Compound	Case	Method	Shortest C-Ti distance from the solute [Å]	Bader charge of the C solute [e]	Voronoi volume of the C solute [Å³]
C replacing N at the Σ5 [001] tilt boundary with symmetric (210) boundary planes in NaCl-structure TiN	most stable site, one solute atom per 0.80 nm²	r²SCAN	2.09	-2.03	9.4